PET-OMat-S (machine-learned potential) run on TiZrSiN (space group R3m, rhombohedral) finished: G_VRH = 41.70 GPa, E_VRH = 114.7 GPa, C11 = 218.0 GPa, C12 = 115.2 GPa, C13 = 117.4 GPa, C33 = 253.8 GPa
PBE+D3(BJ) run on TiWO4 (space group P-6m2, hexagonal) finished: volumetric mass density = 7.176 g/cm³, mean distance to the closest neighbouring atom = 2.025 angstrom, a-axis length = 2.851 angstrom, lattice parameter c = 9.718 angstrom, mean Ti-site bond distance (CN = 6) = 1.997 angstrom
MACE-MPA-0 (machine-learned potential) run on MoCu (space group P4/mmm) finished: volume = 13.9 Å3/atom
PET-MAD-S 1.6 (machine-learned potential) run on ordered Ge1.5Sn1.5N4 (space group Pm, monoclinic) finished: B_0 = 111 GPa